Calculations on Ni2I3Cl [C2/m] with r²SCAN+U+rVV10 yield a mean atomic volume of 28.5 Å3/atom.
Calculations on monoclinic Na8As2S [C2/m] with DFT-r2SCAN yield a mh* along b of 0.33 mₑ, a hole band mass in a direction inclined at 2° to [001] of 3.4 mₑ and a hole effective mass mh* at 2° from the (100) normal of 7.7 mₑ.